Calculations on tetragonal MgAs2 [I4122] with a search for surface states (r²SCAN) (remark: may differ on a face or cut of like energy) yield a calculated in-gap extent of unoccupied surface states below the bulk CBM of 0.00 eV, a calculated intrusion of filled surface bands into the bulk gap of 0.11 eV and a calculated part of the energy gap Eg taken up by surface states of 0.11 eV.
Calculations on rock-salt BaO [Fm-3m] with a search for surface states (r²SCAN) yield a calculated in-gap extent of unoccupied surface states below the bulk CBM of 0.00 eV, a calculated intrusion of filled surface bands into the bulk gap of 0.00 eV and a calculated part of the energy gap Eg taken up by surface states of 0.00 eV.
Calculations on MgZnBe2Te4 [P21] with a search for surface states (r²SCAN) (remark: may differ on a face or cut of like energy) yield a calculated in-gap extent of unoccupied surface states below the bulk CBM of 0.00 eV, a calculated intrusion of filled surface bands into the bulk gap of 0.00 eV and a calculated part of the energy gap Eg taken up by surface states of 0.00 eV.
Calculations on trigonal ordered Mg0.125Zn0.875O [P3m1] with a search for surface states (r²SCAN) (remark: may differ on a face or cut of like energy) yield a calculated in-gap extent of unoccupied surface states below the bulk CBM of 0.00 eV, a calculated intrusion of filled surface bands into the bulk gap of 0.39 eV and a calculated part of the energy gap Eg taken up by surface states of 0.39 eV.
With a search for surface states (r²SCAN+rVV10), we obtain for orthorhombic CaPbS2 [Cmmm] (remark: may differ on a face or cut of like energy) a calculated in-gap extent of unoccupied surface states below the bulk CBM of 0.04 eV, a calculated intrusion of filled surface bands into the bulk gap of 0.00 eV and a calculated part of the energy gap Eg taken up by surface states of 0.04 eV.
Calculations on monoclinic Ca3MgCdO5 [Cm] with a search for surface states (r²SCAN) yield a calculated in-gap extent of unoccupied surface states below the bulk CBM of 0.37 eV, a calculated intrusion of filled surface bands into the bulk gap of 0.18 eV and a calculated part of the energy gap Eg taken up by surface states of 0.55 eV.
With a search for surface states (r²SCAN+rVV10), we obtain for cubic ordered ZnTe0.75Se0.25 [P-43m] a calculated in-gap extent of unoccupied surface states below the bulk CBM of 0.00 eV, a calculated intrusion of filled surface bands into the bulk gap of 0.00 eV and a calculated part of the energy gap Eg taken up by surface states of 0.00 eV.
With a search for surface states (r²SCAN), we obtain for cubic zinc peroxide a calculated in-gap extent of unoccupied surface states below the bulk CBM of 0.30 eV, a calculated intrusion of filled surface bands into the bulk gap of 0.12 eV and a calculated part of the energy gap Eg taken up by surface states of 0.42 eV.